First-principles data

formula & symmetry & case & functional & remark & highest zone-center phonon frequency [cm⁻¹] \\
\hline
4H-Ag & P63/mmc & -2.4% uniaxial strain along [11-20] & DFT-LDA & without LO-TO splitting & 210 \\
ZrNbMo4 & P-3m1 & at the lattice parameters of WNbMo4 & GGA-PBEsol & without LO-TO splitting & 292 \\
Rb2SeBr4 & I4/mmm & (110) in-plane biaxial strain of +2%, no out-of-plane cell relaxation & GGA-PBEsol & without LO-TO splitting & 179 \\
PtNiS4 & C2/m & - & rVV10 & without LO-TO splitting & 340 \\